DFT results

compound; symmetry; functional; magnetic moment per atom [μ_B/atom]
AlP3N6; Ia-3, no. 206; r2SCAN; 0.00